gaseous TaF5(NH3), name: amminepentafluorotantalum; G0W0@ωB97X-D3(BJ)//ωB97X-D3(BJ) (remark: not checked against measurements); ionization energy of occupied level 13, counted from the highest, degenerate levels grouped 36.6 eV
rhombohedral Bi3SbTe6 (R-3m), S_Te, chemically ordered alloy, 6c lattice site, 3-fold coordinated by Bi at an average of 3.07 Å, atoms exchanged with the pure elemental phases; DFT-HSE06 (remark: not checked against measurements); defect formation enthalpy with the Fermi energy at midgap 0.04 eV; q minimizing the formation energy E_f(q) at E_F = E_g/2 above the VBM 0.00 e; formation energy at the VBM for charge state 0 0.04 eV
near-interface V_O at the 4H-SiC(1-100)/SiO2 interface, interface 1, depth 0.4 Å into a-SiO2, 2 silicon neighbors; TASK (remark: one site in one model; one charge is only metastable; its rebonding leaves an atom further out short of a bond; involves a charge that breaks a bond of the interface's own; the same calculation in HSE06 missed its lab check); (-1/-2) charge transition level above the VBM of 4H-SiC 3.08 eV
argutite (GeO2), Au_Ge, charge 0, spin 1/2, about C2h symmetry, nucleus: O with 2 Ge at 1.86 Å and 1 Au at 1.98 Å, 1.98 Å from the atom with the most spin, mean of 2 alike; r2SCAN on HSE06 geometries; ¹⁷O quadrupole coupling constant 9.58 MHz; atomic spin population (Voronoi partitioning) 0.045 electrons
hexagonal Ti2AlC (P63/mmc), He_i, in equilibrium with helium at 1 bar, assuming no compound precipitates; RPBE on rescaled r2SCAN geometries (remark: not checked against measurements); log₁₀ solubility of He (He/host atomic ratio) at 100 °C -41.2; log₁₀ solubility of He (He/host atomic ratio) at 400 °C -25.6; log₁₀ solubility of He (He/host atomic ratio) at 800 °C -18.3
non-crystalline In-Zn oxide of metal composition In:Zn = 1:3, Zn atom (with a share of the trapped electrons; neighbours O at 1.88, 1.91 and 1.94 Å; nearest metal Zn at 2.80 Å; 2.42 Å from the defect) at an O vacancy (charge 0; the missing O was bonded to 2 In and 2 Zn; nearest metals Zn at 1.8 Å, In at 2.2 Å, In at 2.2 Å, Zn at 2.4 Å and Zn at 3.1 Å); HSE06 ΔSCF on r2SCAN geometries (remark: not checked against measurements; a learned potential made the glass; it may ionize in a larger cell); Zn 2p chemical shift in binding energy, referenced to the average of all Zn sites in the defect-free film 0.47 eV
h-BN (P63/mmc), Mg on B's site next to N on B's site, at the measured lattice, charge +2, spin 1/2, about C1 symmetry, nucleus: N with 3 B at 1.43 to 1.45 Å, 2.4 Å from the atom with the most spin; DFT-HSE06; isotropic hyperfine parameter A_iso of ¹⁴N 7.23 MHz; ¹⁴N dipolar HFCC A_dip (A∥ = A_iso + 2A_dip) 2.66 MHz; ¹⁴N NQCC 0.26 MHz; quadrupolar asymmetry parameter η_Q 0.79; atomic spin population (Voronoi partitioning) 0.043 electrons; local s-channel spin population (PAW-sphere projection) 0.003 electrons
non-crystalline In-Zn oxide of metal composition In:Zn = 1:2, O atom (bonded to 1 In and 3 Zn; 3.93 Å from the defect) at interstitial H (charge -1; as a hydroxyl; nearest metals Zn at 2.3 Å, In at 2.4 Å, Zn at 2.5 Å, Zn at 2.6 Å and In at 3.1 Å); DFT-r2SCAN (remark: not checked against measurements; a learned potential made the glass; it may ionize in a larger cell; metals trap two of the electrons, and in HSE06 such forms are almost never as stable as charge +1; includes a lasting rearrangement of the glass; without the cell's charged background, about 0.2 eV higher per unit of positive charge; with the core hole its sign may differ); O 1s binding energy shift in the initial-state approximation, relative to the O mean in the pristine film 0.16 eV; initial-state O 1s core-level binding energy shift relative to the same atom in the defect-free structure 0.21 eV